{"formula": "Ca2In2I3Cl3", "sg": "Cm", "xc": "vdW-DF-cx", "energy of formation [eV/atom]": -1.83}
{"formula": "Mg2Zn3S5", "sg": "Imm2, no. 44", "xc": "DFT (LDA)", "remark": "doubtful: it includes the strain energy of another functional's geometry", "energy of formation [eV/atom]": -1.12}
{"formula": "BaCaCu", "sg": "P4/nmm, no. 129", "xc": "DFT-HSE06", "energy of formation [eV/atom]": 0.02}
{"formula": "Na2N3I", "sg": "P4/mbm, no. 127", "xc": "DFT (LDA)", "remark": "doubtful: it includes the strain energy of another functional's geometry", "energy of formation [eV/atom]": -0.80}